Computed values

Q: What does vdW-DF-cx give for SrCaNF [R3m] ((0001) biaxial strain, ε = -0.5%)?
A: The energy relative to the unstrained cell is 0.389 meV/atom and the mean in-plane stress, positive in tension is -0.761 GPa.

Task: estimate the EDIP (force field) result for 4H-SiC ((11-20) biaxial strain, ε = -1%).
Answer: energy relative to the unstrained cell 3.192 meV/atom and mean in-plane stress, positive in tension -4.962 GPa

Q: What does vdW-DF-cx give for ScZr3 [Pm-3m] (strained +2.25% in shear between [110] and [001]) (remark: doubtful: it includes the strain energy of another functional's geometry)?
A: The energy relative to the unstrained cell is 1.599 meV/atom.

Q: What does GGA-PBEsol give for Ge2SiN4 [I-42d] ((100) biaxial strain, ε = -0.75%)?
A: The energy relative to the unstrained cell is 1.075 meV/atom and the mean in-plane stress, positive in tension is -2.097 GPa.

Q: What does rVV10 give for MoSeTe [P-6m2] ((0001) biaxial strain, ε = -4.5%)?
A: The energy relative to the unstrained cell is 54.22 meV/atom and the mean in-plane stress, positive in tension is -8.757 GPa.

Task: estimate the PET-OMat-S+D3(BJ) (machine-learned potential) result for ordered Ga0.8Al0.2P0.4As0.6 [R3m] ((0001) biaxial strain, ε = -2.25%).
Answer: energy relative to the unstrained cell 11.78 meV/atom and mean in-plane stress, positive in tension -4.013 GPa

Task: estimate the MACE-MPA-0 (machine-learned potential) result for YRu3Si2 [P6/mmm] (-1.5% biaxial strain in the (11-20) plane, other dimensions held).
Answer: energy relative to the unstrained cell 10.02 meV/atom and mean in-plane stress, positive in tension -6.805 GPa

Q: What does PET-MAD-S 1.6 (machine-learned potential) give for BiCoTe [P2/m] (uniaxial [100] strain of +2.4%, laterally clamped)?
A: The energy relative to the unstrained cell is 4.718 meV/atom and the uniaxial stress, positive in tension is 2.743 GPa.